formula & system & method & remark & result \\
\hline
amorphous In-Zn oxide (In:Zn = 1:2) & O atom (bonded to 1 In and 3 Zn; 3.40 Å from the defect) at interstitial H (charge -1; as a hydroxyl; nearest metals Zn at 2.2 Å, Zn at 2.5 Å, Zn at 2.6 Å, In at 2.8 Å and In at 2.9 Å) & DFT (r2SCAN) & such values missed their lab check; a learned potential made the glass; it may ionize in a larger cell; metals trap two of the electrons, and in HSE06 such forms are almost never as stable as charge +1 & quadrupole coupling C_Q of ¹⁷O 1.80 MHz; field-gradient asymmetry η 0.87 \\
amorphous GaZnO_x (Ga/Zn = 1/1) & O atom (bonded to 1 Ga and 3 Zn; 2.92 Å from the defect) at an O vacancy with one H 2.2 Å away (charge -1; as H on metal; the missing O was bonded to 1 Ga and 3 Zn; the metals nearest to the vacant site are Ga at 1.5 Å, Zn at 1.7 Å, Zn at 1.8 Å, Zn at 2.0 Å and Ga at 3.3 Å) & LAK on r2SCAN geometries & such values missed their lab check; a learned potential made the glass; metals trap two of the electrons & quadrupole coupling C_Q of ¹⁷O 2.15 MHz \\
amorphous InGaO_x (In/Ga = 2/1) & O atom (bonded to 4 In at 2.06 to 2.36 Å), melt-quench model no. 3, without defects & LAK on r2SCAN geometries & such values missed their lab check; a learned potential made the glass & quadrupole coupling C_Q of ¹⁷O 2.47 MHz \\
amorphous InZnO_x (In/Zn = 1/1) & O atom (neighbours In at 2.04 Å (which has 5 O), In at 2.12 Å (5 O), In at 2.27 Å (6 O); 3.03 Å from the defect) at an O vacancy (charge +2; the missing O was bonded to 4 In; nearest metals In at 2.6 Å, In at 2.7 Å, In at 2.7 Å, In at 2.8 Å and Zn at 3.4 Å) & DFT (r2SCAN) & such values missed their lab check; a learned potential made the glass; includes a lasting rearrangement of the glass & quadrupole coupling C_Q of ¹⁷O 3.23 MHz; field-gradient asymmetry η 0.68 \\
amorphous InGaO_x (In/Ga = 1/2) & O atom (bonded to 2 In and 2 Ga at 1.85 to 2.63 Å), melt-quench model no. 6, without defects & r2SCAN with semicore states & such values missed their lab check; a learned potential made the glass & quadrupole coupling C_Q of ¹⁷O 3.93 MHz \\
amorphous In-Ga oxide (In:Ga = 3:1) & O atom (bonded to 4 In; 2.95 Å from the defect) at an O vacancy (charge +2; the missing O was bonded to 4 In; nearest metals In at 2.1 Å, In at 2.2 Å, In at 2.4 Å, In at 2.6 Å and In at 3.5 Å) & LAK on r2SCAN geometries & such values missed their lab check; a learned potential made the glass; the structure isn't a minimum in HSE06 & quadrupole coupling C_Q of ¹⁷O 1.37 MHz \\
amorphous InGaZnO_x (In/Ga/Zn molar ratio 2/3/1) & O atom (bonded to 4 In; 3.87 Å from the defect) at an O vacancy (charge +2; the missing O was bonded to 2 In, 1 Ga and 1 Zn; nearest metals In at 2.0 Å, Zn at 2.0 Å, In at 2.4 Å, Ga at 2.6 Å and Ga at 3.6 Å) & LAK on r2SCAN geometries & such values missed their lab check; a learned potential made the glass; the sign means little, as η is near 1 & quadrupole coupling C_Q of ¹⁷O -1.68 MHz \\
amorphous InGaZnO_x (In/Ga/Zn molar ratio 1/2/1) & O atom (bonded to 2 In and 2 Ga; 3.90 Å from the defect) at interstitial H (charge +1; as a hydroxyl; nearest metals Zn at 2.4 Å, Ga at 2.4 Å, In at 2.6 Å, In at 2.6 Å and In at 2.7 Å) & HSE06 on r2SCAN geometries & such values missed their lab check; a learned potential made the glass & quadrupole coupling C_Q of ¹⁷O 4.46 MHz \\
amorphous InGaZnO_x (In/Ga/Zn molar ratio 4/1/1) & O atom (bonded to 3 In and 1 Zn; 2.96 Å from the defect) at an O vacancy (charge 0; the missing O was bonded to 3 In and 2 Zn; nearest metals In at 1.5 Å, In at 2.3 Å, In at 2.4 Å, Zn at 2.4 Å and Zn at 2.5 Å) & LAK on r2SCAN geometries & such values missed their lab check; a learned potential made the glass & quadrupole coupling C_Q of ¹⁷O -1.84 MHz \\
amorphous InZnO_x (In/Zn = 2/1) & O atom (bonded to 4 Zn; 3.52 Å from the defect) at an O vacancy (charge +2; the missing O was bonded to 1 In and 3 Zn; nearest metals Zn at 1.9 Å, Zn at 2.3 Å, Zn at 2.4 Å, In at 2.5 Å and In at 3.3 Å) & LAK on r2SCAN geometries & such values missed their lab check; a learned potential made the glass & quadrupole coupling C_Q of ¹⁷O 2.56 MHz \\
amorphous InGaZnO$_{4}$ & O atom (bonded to 2 In and 1 Ga; 3.98 Å from the defect) at interstitial H (charge +1; as a hydroxyl; nearest metals In at 2.5 Å, Zn at 2.5 Å, Zn at 2.5 Å, Ga at 2.8 Å and Zn at 3.1 Å) & DFT (r2SCAN) & such values missed their lab check; a learned potential made the glass & quadrupole coupling C_Q of ¹⁷O 4.62 MHz; field-gradient asymmetry η 0.57 \\
amorphous In-Zn oxide (In:Zn = 5:1) & O atom (bonded to 3 In; 3.23 Å from the defect) at an O vacancy holding two H (charge 0; as two H on metals; the missing O was bonded to 3 In; nearest metals In at 1.8 Å, In at 2.2 Å, In at 2.3 Å, In at 3.1 Å and In at 3.3 Å) & LAK on r2SCAN geometries & such values missed their lab check; a learned potential made the glass; includes a lasting rearrangement of the glass & quadrupole coupling C_Q of ¹⁷O 2.86 MHz \\
amorphous InGaZnO_x (In/Ga/Zn molar ratio 3/2/1) & O atom (bonded to 1 In, 1 Ga and 1 Zn; 2.63 Å from the defect) at an O vacancy holding one H (charge +1; as H on metal; the missing O was bonded to 1 In and 2 Ga; nearest metals Ga at 1.7 Å, Ga at 2.1 Å, In at 2.5 Å, Ga at 3.0 Å and Zn at 3.6 Å) & LAK on r2SCAN geometries & such values missed their lab check; a learned potential made the glass & quadrupole coupling C_Q of ¹⁷O 5.62 MHz \\
amorphous InGaO_x (In/Ga = 1/5) & O atom (bonded to 1 In and 2 Ga; 3.82 Å from the defect) at interstitial H (charge -1; as a hydroxyl; nearest metals Ga at 2.5 Å, Ga at 2.5 Å, Ga at 2.6 Å, Ga at 2.6 Å and Ga at 2.9 Å) & HSE06 on r2SCAN geometries & such values missed their lab check; a learned potential made the glass; metals trap two of the electrons, and in HSE06 such forms are almost never as stable as charge +1; includes a lasting rearrangement of the glass & quadrupole coupling C_Q of ¹⁷O 6.18 MHz \\
amorphous InGaZnO_x (In/Ga/Zn molar ratio 2/1/3) & O atom (bonded to 1 In, 1 Ga and 2 Zn; 2.53 Å from the defect) at interstitial H (charge -1; as H on metal; nearest metals Zn at 1.7 Å, Ga at 1.8 Å, In at 2.6 Å, Ga at 3.0 Å and Zn at 3.0 Å) & DFT (r2SCAN) & such values missed their lab check; a learned potential made the glass; usually not the lowest form at this charge & quadrupole coupling C_Q of ¹⁷O -2.35 MHz; field-gradient asymmetry η 0.64 \\
amorphous In-Ga-Zn oxide (In:Ga:Zn = 1:3:2) & O atom (bonded to 1 In, 1 Ga and 2 Zn; 3.82 Å from the defect) at an O vacancy (charge 0; the missing O was bonded to 2 In, 1 Ga and 1 Zn; nearest metals In at 1.8 Å, Zn at 1.9 Å, In at 2.3 Å, Zn at 3.2 Å and Ga at 3.2 Å) & HSE06 on r2SCAN geometries & such values missed their lab check; a learned potential made the glass; includes a lasting rearrangement of the glass & quadrupole coupling C_Q of ¹⁷O -2.40 MHz \\